Simulation summary

r²SCAN-D4/SMD//B3LYP-D4 predicts that the aqueous cleavage of the Si-O bond of Si(OH)3-OH by water (helped by H2PO4⁻) (3 further explicit waters, etchant at 1 mol/L, associative path) (remark: this method missed its lab check) has a Gibbs energy of the reactant complex relative to the separated reactants (25 °C) of -6.8 kJ/mol, a Gibbs energy of the first intermediate relative to the separated reactants (adduct, 25 °C) of 48.3 kJ/mol, a Gibbs energy of the second transition state relative to the separated reactants (H transfer, 25 °C) of 49.9 kJ/mol, a Gibbs energy of the second intermediate relative to the separated reactants (adduct, 25 °C) of 43.5 kJ/mol, a Gibbs energy of the third transition state relative to the separated reactants (Si-O breaks, 25 °C) of 53.2 kJ/mol and a Gibbs energy of the product complex relative to the separated reactants (25 °C) of 4.2 kJ/mol. harmonic transition-state theory on RPBE//rev-vdW-DF2 predicts that the reaction CHCHCH* → CHCHC* + H* on Si-terminated Mo5Si3(110) (remark: the barrier may be too low, as DFT didn't follow the whole path; the barrier may be far too high, as the path may not begin at the reactant's lowest pose) has a log10 of the forward rate constant in s⁻¹ (200 °C) of 2.6, a log10 of the forward rate constant in s⁻¹ (300 °C) of 4.5, a log10 of the forward rate constant in s⁻¹ (400 °C) of 5.8 and a log10 of the backward rate constant in s⁻¹ (300 °C, per site at unit coverages) of 5.4.